First-principles data

1. WAmRa$_{2}$O$_{6}$ in Fm$\bar{3}$m, #225: r2SCAN+U total magnetic moment per atom 0.7 μB/atom
2. Rb3HoSc2S6 in C2/m: r2SCAN+rVV10 (remark: 4f levels left out) energy above the ground-state hull 6 meV atom⁻¹, calculated density 3.92 g/cm3